First-principles data

## clean (110) surface of molybdenum, surface Mo atom (bonded to 10 Mo, and to C of the adsorbate; level with the adsorbate-free surface's top heavy atom) beside intact adsorbed HCOOH, at a coverage of 0.89/nm²
RPBE ΔSCF on r2SCAN+rVV10 geometries results
Mo 3d5/2 core-electron binding energy (CEBE) from E_F on a scale anchored to one measured line: 227.58 eV
Mo 3d5/2 relative binding energy (substrate line set to zero): -0.31 eV